- Hg2CuSbS4 (I-42m, No. 121): DFT-r2SCAN hole mass (harmonic mean over directions) 0.869 m_e
- Ga4TeSe2S (Pm, No. 6): r2SCAN+D3(BJ) volume 25.5 Å³/atom
- MgCd2HgTe4 (P-42m, No. 111), under an applied pressure of 2 GPa: r2SCAN+D3(BJ) calculated band gap 1.25 eV
- InGa2Al2P5 (I-4m2): vdW-DF-C09 (remark: doubtful: it includes the strain energy of another functional's geometry) energy of formation -0.41 eV/atom
- SrMg2InSn (I4mm): DFT-HSE06 density of states within about 0.2 eV of the Fermi level 0.217 states/eV per atom
- B3AlP3As (Amm2): DFT-PBEsol volume 14.2 Å³/atom
- CuSiP2 (I-42d, No. 122): DFT-r2SCAN volume 17.7 Å³/atom
- AgTlTe (Cmcm): DFT-HSE06 (remark: doubtful) calculated smallest direct gap 1.044 eV
- La2ScAu (P4mm): SCAN (remark: doubtful: it relaxed to a cell whose proportions differ from the given one's by over 8%) density of states within about 0.2 eV of the Fermi level 1.250 states/eV per atom, mean Fermi velocity 2.864 10⁵ m/s
- Hf3TiS8 (C2/m): DFT-HSE06 calculated band gap 0.94 eV
- Pb3SeTe2 (P-3m1): DFT-r2SCAN (remark: without LO-TO splitting) top optical phonon 131 cm-1
- TaAu (Cmme): MACE-MPA-0 (machine-learned potential) (remark: without LO-TO splitting) top optical phonon 138 cm-1